| Compound | Space group | Case | Functional | Cell volume per atom [Å³/atom] |
|---|---|---|---|---|
| orthorhombic CdCl₃Li | Cmc2₁ | - | r²SCAN+D3(BJ) | 22.9 |
| Mg2C3 | Pnnm | +2% biaxial strain in the (001) plane | DFT-r2SCAN | 12.8 |